compound	space group	theory	remark	ΔE_mix vs. Cc CuGe₂As₃ and Cc CuPb₂As₃ [meV/atom]
Pb₃Cu₂GeAs₆	#1	optB86b-vdW	doubtful: it includes the strain energy of another functional's geometry	9.767